DFT results

PBE0-D3(BJ)//ωB97X-D3(BJ) predicts that the product complex of the gas-phase reaction Hf(N(CH3)2)3Cp + SiH3OH → Hf(N(CH3)2)2(OSiH3)Cp + HN(CH3)2 (singlet; second reactant: a molecular model of a lone silanol, in its smallest model; surface modeled: silica) (remark: not checked against measurements) has an enthalpy change from the free reactants at 298 K of -129.3 kJ/mol. r2SCAN-D4//ωB97X-D3(BJ) predicts that the product complex of the gas-phase ligand exchange MoO2Br2 + Al(C2H5)3 → MoO2(C2H5)Br + Al(C2H5)2Br (singlet) (remark: not checked against measurements) has an enthalpy change from the free reactants at 298 K of -162.4 kJ/mol. r2SCAN-D4//ωB97X-D3(BJ) predicts that the reactant complex of the gas-phase abstraction Ir(MeCp)(cod) + OH → Ir(cyclo[C(CH2)CHCHCHCH])(cod) + H2O (doublet; cod: 1,5-cyclooctadiene) (remark: not checked against measurements) has an enthalpy change from the free reactants at 298 K of -88.4 kJ/mol. PW6B95-D3(BJ)//ωB97X-D3(BJ) (ωB97X-V for some structures) gives an intermediate of the gas-phase ligand exchange Mo(N(CH3)2)4 + BH3 → MoH(N(CH3)2)3 + BH2N(CH3)2 (singlet, with both the old and the new bonds) (remark: not checked against measurements) an enthalpy change from the free reactants at 298 K of -194.3 kJ/mol.